DFT results

When Ga4Rh5Sr2 (space group Fmmm) is calculated with r²SCAN, the computed band gap Eg is 0.0 eV.